[r2SCAN+rVV10] Sc,H-codoped polar orthorhombic Hf0.5Zr0.5O2 (Pca2₁) with Sc on 3.12% of cation sites and H on 1.56% of anion sites, zero stress, one Zr16Hf15ScO63H special quasirandom structure (SQS): CN_eff(Sc) = 6.9, average bond length l_av of Sc = 2.150 Å, CN_eff(Hf) = 6.8, average bond length l_av of Hf = 2.131 Å, CN_eff(Zr) = 6.8, average bond length l_av of Zr = 2.144 Å
[r2SCAN+rVV10] monoclinic ZrO2 of space group P21/c doped with Sc at a 3.12% cation-site fraction and H at a 1.56% anion-site fraction, zero stress, one Zr31ScO63H special quasirandom structure (SQS): CN_eff(Sc) = 6.8, average bond length l_av of Sc = 2.151 Å, CN_eff(Zr) = 6.7, average bond length l_av of Zr = 2.140 Å, CN_eff(O) = 3.5, average bond length l_av of O = 2.141 Å
[r2SCAN+rVV10] tetragonal P42/nmc HfO2 with Sc and W substituting 12.5% and 6.25% of the cations, respectively, zero stress, one Hf26Sc4W2O64 special quasirandom structure (SQS) (remark: the tetragonal cell is distorted, and is tetragonal only on average; the atoms moved further after the cell was relaxed, which leaves some stress): CN_eff(Sc) = 6.8, average bond length l_av of Sc = 2.177 Å, CN_eff(Hf) = 6.7, average bond length l_av of Hf = 2.134 Å, CN_eff(W) = 5.1, average bond length l_av of W = 1.875 Å